Simulation summary

[LAK on r²SCAN geometries] amorphous InGaZnO₄, In atom (bonded to 6 O; 3.30 Å from the defect) at interstitial H (charge -1; as H on metal; nearest metals Zn at 1.7 Å, Ga at 1.9 Å, In at 3.0 Å, In at 3.3 Å and Zn at 3.4 Å) (remark: such values missed their lab check, which had only other elements; a learned potential made the glass; usually not the lowest form at this charge): quadrupole coupling constant C_Q of ¹¹⁵In = -203 MHz
[DD-r²SCAN] β-Si₃N₄, vacancy–Mg defect pair (v_N–Mg_Si), 3-coordinate N site, mean N–Si bond length 1.73 Å, spin-only moments 1 μB (charge 0) and 0 μB (charge -1) (remark: one charge is never the lowest (negative U)): generalized coordinate change ΔQ, charge states 0/-1 = 3.00 amu^½ Å, largest shift in atomic position between the relaxed 0 and -1 charge states = 0.41 Å
[r²SCAN on HSE06 geometries] baddeleyite-type HfO₂, substitutional C on the O site, charge -1, spin 1/2, on the O site with 4 Hf at a mean 2.20 Å, about C1 symmetry, nucleus: Hf with 6 O at 2.05 to 2.29 Å and 1 C at 2.18 Å, 2.18 Å from the atom with the most spin (remark: this charge is never the stable one): net unpaired spin inside the atomic Voronoi polyhedron = 0.016 electrons
[transition-state theory on RPBE//r²SCAN+rVV10] F-terminated α-quartz SiO₂(0001) (9.7 F/nm²), etch step (*O)2SiF2 + HCl(g) → (*O)SiClF2 + *OH (HCl breaking the Si-O back bond), 1.44 nm² surface cell (remark: r2SCAN+rVV10 missed its lab check on barriers): log base 10 of the number of barrier crossings per second per open site from the gas at 25 °C and 1 Torr = -26.6, log base 10 of the number of barrier crossings per second per open site from the gas at 250 °C and 1 Torr = -14.2, log base 10 of the number of barrier crossings per second per open site from the gas at 600 °C and 1 Torr = -7.5